- As1 In2 P1 (Cm), neutral vacancy on the phosphorus sublattice (V_P) (site 2 of 4), 32-atom supercell, referenced to the pure elements: PBEsol+D3 (remark: doubtful: it includes the strain energy of another functional's geometry) formation energy 2.33 eV
- Cd1 Mg2 Se4 Zn1 (11-20) surface (P3m1), 4.2 Å thick layer: r2SCAN meta-GGA electron affinity 3.21 eV
- cobalt monosilicide (100) surface (Pnma), 7.9 Å thick layer: DFT-LDA (remark: doubtful: it includes the strain energy of another functional's geometry) surface energy 3.39 J/m²
- HfTi2Si2 (P4/mbm), (101) surface, 10.5 Å film: r2SCAN meta-GGA mean distance to the nearest neighbour 2.543 Å, distance between the film's outermost nuclei 9.751 Å, shortest distance between two atoms 2.400 Å
- C1 Y3 (Immm), calcium on the yttrium site (Ca_Y) (site 1 of 2), 1/27 substitution: r2SCAN meta-GGA density of states within about 0.4 eV of the Fermi level 1.002 states/eV per atom
- Ag3 Al1 (11-20) surface (R-3m), 7.2 Å thick layer: EAM (force field) surface energy 1.10 J/m²
- Ca1 Mg5 Sn6 (010) surface (C2/m), 14.3 Å thick layer: HSE06 hybrid DFT work function 3.78 eV
- Hg1 Te2 Zn1 (Cm): PET-OMAD-S (machine-learned potential) volume 31.3 Å³ per atom
- Au6 Cu1 V1 (Pmmm), platinum on the copper site (Pt_Cu), 1/4 substitution: DFT (PBEsol) substitution energy 0.13 eV
- Ag2 Mg1 Se4 Ti1 (I-4): r2SCAN meta-GGA theoretical widest gap near the Fermi level 1.353 eV, theoretical gap between filled and empty levels 1.353 eV
- Mg1 S5 Te1 Zn5 (P3m1), neutral vacancy on the sulfur sublattice (V_S) (site 1 of 5), 48-site supercell: HSE06 hybrid DFT theoretical widest gap near the Fermi level 1.146 eV, theoretical gap between filled and empty levels 1.146 eV
- Cu1 Nb5 (110) surface (P4/mmm), 9.3 Å thick layer: r2SCAN+SOC density of states within about 0.2 eV of the Fermi level 1.005 states/eV per atom
- Y8RuCu2 (C2/m): MACE-MPA-0 (machine-learned potential) shear modulus (Hill average) 19.64 GPa, Young's modulus (Hill average) 53.39 GPa, Poisson's ratio (Hill average) 0.359, longitudinal speed of sound in a polycrystal 4.041 km/s, transverse speed of sound in a polycrystal 1.895 km/s, elastic Debye temperature 214.6 K
- Ca1 Fe1 Ga1 O4 (Cmcm), neutral lithium in an interstitial position (Li_i), 28-site supercell: DFT (PBEsol) (remark: doubtful) net spin moment of the cell 0.075 μB, largest spin moment on one atom 3.569 μB
- Ba2 S2 Se2 Ta1 (100) surface (I4/mmm), 7.2 Å thick layer: r2SCAN meta-GGA mean distance to the nearest neighbour 2.691 Å, distance between the film's outermost nuclei 5.097 Å, shortest distance between two atoms 2.254 Å
- zinc tantalate (Imm2): DSH theoretical widest gap near the Fermi level 5.382 eV, theoretical gap between filled and empty levels 5.382 eV [expt.: ZnTa2O6 (Pbcn): band gap = 4.36 eV]